Calculated properties

1. Cu (space group Fm-3m), La migration by the vacancy mechanism, on Cu's site, paired with a vacancy of Cu: r²SCAN Bader charge on La at the saddle point 1.16 e, La magnetic moment at the saddle point 0 Bohr magnetons, saddle-point relaxation volume 19.2 Å^3, minimum La-Cu distance at the transition state 2.67 angstrom